Simulation summary

At the DFT (r2SCAN) level, NiAl (CsCl prototype), Σ5 (310)[001] symmetric tilt GB, Co on Ni site (substituting on the most open Ni site, one solute atom per 0.78 nm²) (remark: not checked against measurements) shows a segregation energy from a substitutional site in bulk NiAl (negative if bound) of 0.04 eV.